{"formula": "B2 Ca1 K3 O6", "sg": "P-3m1, #164", "xc": "DFT (r2SCAN)", "remark": "the magnetic order is undecided", "magnetic moment per atom [μB/atom]": 0.08}
{"formula": "Gd3CuO6", "sg": "P-1", "xc": "DFT (r2SCAN)", "magnetic moment per atom [μB/atom]": 0.00}
{"formula": "Bi24 Nb2 O41", "sg": "P222, #16", "xc": "DFT (r2SCAN)", "magnetic moment per atom [μB/atom]": 0.00}
{"formula": "Al1 Nb1 O4", "sg": "P2/c, #13", "xc": "DFT (r2SCAN)", "magnetic moment per atom [μB/atom]": 0.00}
{"formula": "Ge2 Mn13", "sg": "C2/m, #12", "xc": "DFT (r2SCAN)", "magnetic moment per atom [μB/atom]": 0.00}
{"formula": "Cu2 Ge1 S3 Te1 Zn1", "sg": "P1, #1", "xc": "r2SCAN+rVV10", "magnetic moment per atom [μB/atom]": 0.00}
{"formula": "Gd5 O12 Ru2", "sg": "C2/m, #12", "xc": "DFT (r2SCAN)", "magnetic moment per atom [μB/atom]": 0.00}
{"formula": "Ga4 Ho1 Ti2", "sg": "I4/mmm, #139", "xc": "DFT (r2SCAN)", "remark": "4f moments left out", "magnetic moment per atom [μB/atom]": 0.00}
{"formula": "Sr2Al3Ge", "sg": "P-6m2", "xc": "DFT (r2SCAN)", "magnetic moment per atom [μB/atom]": 0.00}
{"formula": "Ag2 Mg1 Sr1", "sg": "P63/mmc, #194", "xc": "DFT (r2SCAN)", "magnetic moment per atom [μB/atom]": 0.00}
{"formula": "Bi2MgSnO6", "sg": "R3", "xc": "DFT (r2SCAN)", "magnetic moment per atom [μB/atom]": 0.00}
{"formula": "Cd1 Nb2 Ru3", "sg": "P-3m1, #164", "xc": "DFT (r2SCAN)", "magnetic moment per atom [μB/atom]": 0.00}
{"formula": "Ag1 Co1 La2", "sg": "P21/m, #11", "xc": "r2SCAN+rVV10", "magnetic moment per atom [μB/atom]": 0.00}
{"formula": "B2 Fe3", "sg": "P4/mbm, #127", "xc": "DFT (r2SCAN)", "magnetic moment per atom [μB/atom]": 1.44}
{"formula": "InSb-IV", "sg": "Cmcm", "xc": "r2SCAN+rVV10", "magnetic moment per atom [μB/atom]": 0.00}
{"formula": "Co5 Ge1", "sg": "Cmmm, #65", "xc": "DFT (r2SCAN)", "magnetic moment per atom [μB/atom]": 1.42}
{"formula": "Ag2 Mo1 O4", "sg": "Fd-3m, #227", "xc": "DFT (r2SCAN)", "magnetic moment per atom [μB/atom]": 0.00}
{"formula": "CaGe6N8", "sg": "Imm2", "xc": "DFT (r2SCAN)", "magnetic moment per atom [μB/atom]": 0.00}
{"formula": "Cu1 Hg1 I1 S1", "sg": "Pna21, #33", "xc": "DFT (r2SCAN)", "magnetic moment per atom [μB/atom]": 0.00}
{"formula": "Ge2 Te3", "sg": "R-3, #148", "xc": "rev-vdW-DF2", "magnetic moment per atom [μB/atom]": 0.00}
{"formula": "Ir1 Sb1 Sm1", "sg": "Pnma, #62", "xc": "DFT (r2SCAN)", "remark": "4f moments left out", "magnetic moment per atom [μB/atom]": 0.00}
{"formula": "rutile SnO2", "sg": "P42/mnm, #136", "xc": "r2SCAN+rVV10", "magnetic moment per atom [μB/atom]": 0.00}
{"formula": "Sc4ZnIn3", "sg": "Im-3m", "xc": "DFT (r2SCAN)", "magnetic moment per atom [μB/atom]": 0.00}
{"formula": "Ca1 Fe1 Mn1 Si2", "sg": "I-4m2, #119", "xc": "DFT (r2SCAN)", "magnetic moment per atom [μB/atom]": 0.00}
{"formula": "Cu1 Ga1 Mn1 S3", "sg": "I-42d, #122", "xc": "DFT (r2SCAN)", "magnetic moment per atom [μB/atom]": 0.00}
{"formula": "TaNbB3", "sg": "Cmcm", "xc": "DFT (r2SCAN)", "magnetic moment per atom [μB/atom]": 0.00}
{"formula": "Ag1 Al1 S4 Zn2", "sg": "I-4, #82", "xc": "DFT (r2SCAN)", "magnetic moment per atom [μB/atom]": 0.00}
{"formula": "Co1 Fe5", "sg": "Cmmm, #65", "xc": "DFT (r2SCAN)", "magnetic moment per atom [μB/atom]": 2.50}
{"formula": "NaCa2PrF8", "sg": "I4/mmm", "xc": "r2SCAN+rVV10", "remark": "4f moments left out", "magnetic moment per atom [μB/atom]": 0.00}
{"formula": "forsterite (Mg2SiO4)", "xc": "r2SCAN+U", "magnetic moment per atom [μB/atom]": 0.00}
{"formula": "Y2Hf2N3", "sg": "R-3m", "xc": "DFT (r2SCAN)", "remark": "the magnetic order is undecided", "magnetic moment per atom [μB/atom]": 0.07}
{"formula": "Pt1 Sb1 Te1", "sg": "P213, #198", "xc": "optB86b-vdW", "magnetic moment per atom [μB/atom]": 0.00}